DFT results

Q: What does PET-OMat-S (machine-learned potential) give for Co3Rh2Ru2 (No. 160)?
A: The cell volume per atom is 12.9 Å^3/atom.

Q: What does r2SCAN+rVV10 give for PtPdSe2O6 (No. 2)?
A: The cell volume per atom is 14.9 Å^3/atom.

Task: estimate the SevenNet-0 (machine-learned potential) result for Ba4SnGeO8 (Pm).
Answer: cell volume per atom 19.5 Å^3/atom

Q: What does r²SCAN give for NbRhAs (Pnma)?
A: The cell volume per atom is 15.4 Å^3/atom.

Task: estimate the PET-OMat-S (machine-learned potential) result for Co2RhIr (No. 119).
Answer: cell volume per atom 12.5 Å^3/atom

Task: estimate the r²SCAN result for Pd3Mg2Sb (No. 164).
Answer: cell volume per atom 16.6 Å^3/atom

Task: estimate the rev-vdW-DF2 result for TiNi2Te3 (P21/m).
Answer: cell volume per atom 22.2 Å^3/atom

Q: What does PET-OMAD-S (machine-learned potential) give for Li3PSSe3 (No. 8)?
A: The cell volume per atom is 21.5 Å^3/atom.

Task: estimate the PET-OMat-S (machine-learned potential) result for Ni2CuGeO6 (No. 146).
Answer: cell volume per atom 9.8 Å^3/atom

Q: What does PBEsol give for Ga3InAs2Sb2 (No. 42)?
A: The cell volume per atom is 26.9 Å^3/atom.

Q: What does HSE06 give for Pt10MoTa5 (No. 71)?
A: The cell volume per atom is 15.7 Å^3/atom.

Q: What does MACE-MPA-0 (machine-learned potential) give for CrV3 (No. 123)?
A: The cell volume per atom is 12.8 Å^3/atom.